Simulation summary

At the r2SCAN+rVV10 level, the (101̄) face of B1 S4 Sb1 Sn1 (P2₁, #4) (terminated by Sn over S, from the bulk band edges) shows an ionization potential of 5.50 eV.
According to r²SCAN, the (10-11) surface of beta-MoSi2 (P6222) (ending in 2 Si over Si, from the bulk band edges) has an ionization potential of 4.66 eV.
According to HSE, the (001) face of Al2 Cu2 S3 Se1 (C2, #5) (terminated by S over Al, from the bulk band edges) has an ionization potential of 6.41 eV.
At the r²SCAN level, the (101) surface of chalcopyrite BeSiN2 (I-42d) (ending in half a plane of N over Be, N and Si, from the bulk band edges) shows an ionization potential of 8.14 eV.
At the r²SCAN level, the (001) face of Al2 Fe3 Si3 (P1̄, #2) (terminated by Si over Fe, from the bulk band edges) shows an ionization potential of 4.48 eV.
At the r2SCAN+rVV10 level, the (100) face of As1 Bi2 S2 (C2/m, #12) (terminated by Bi over S and As, from the bulk band edges) shows an ionization potential of 4.92 eV.
At the r2SCAN+U+rVV10 level, the (121) face of Bi2 Co1 O7 S1 (Pbcm, #57) (terminated by O over Co (out of CoO), O (out of CoO) and BiO, from the bulk band edges) shows an ionization potential of 6.19 eV.
At the r²SCAN level, the (100) surface of Ba2AlSbO6 (Fm-3m) (ending in Ba2O2 over AlSbO4, from the bulk band edges) shows an ionization potential of 3.42 eV.
According to HSE, the (100) face of Mo1 O6 Sb2 (P1̄, #2) (terminated by Sb over O and O, from the bulk band edges) has an ionization potential of 6.27 eV.
According to r²SCAN, the (101̄2) face of Ca1 F6 Pt1 (P3̄1c, #163) (terminated by 2 F over 2 F, from the bulk band edges) has an ionization potential of 8.64 eV.
At the HSE level, the (100) face of Cl1 O4 Pr1 S1 (P2₁/c, #14) (terminated by half a plane of O over SO, from the bulk band edges) (remark: 4f levels left out) shows an ionization potential of 9.46 eV.
At the r2SCAN+rVV10 level, the (021) face of C₁₂H₁₀MgO₅S (C2/c, #15) (terminated by 2 H over half a plane of H₂O₂ and C₂HO, from the bulk band edges) shows an ionization potential of 5.88 eV.
According to HSE, the (100) surface of Cu2Mn3O8 (C2/m) (ending in Cu over 2 O, from the bulk band edges) has an ionization potential of 7.34 eV.
At the r²SCAN level, the (001) surface of LaNb3O9 (P21/m) (ending in 2 O over La, from the bulk band edges) shows an ionization potential of 6.58 eV.
According to r2SCAN+rVV10, the (010) face of Cd3 S1 Se2 (Cc, #9) (terminated by Cd₂SeS over Cd₂Se₂, from the bulk band edges) has an ionization potential of 6.05 eV.
At the HSE level, the (001) surface of Nb2Rh2GaSb (I-42d) (ending in Nb2GaSb over 2 Rh, from the bulk band edges) shows an ionization potential of 4.72 eV.